{"compound": "CuGaCl2I2", "space_group": "P1", "system": "Br substituting for Cl (site 1 of 2), 1 in 12", "method": "r²SCAN+D4", "remark": "doubtful: it includes the strain energy of another functional's geometry", "substitutional energy [eV]": 0.28}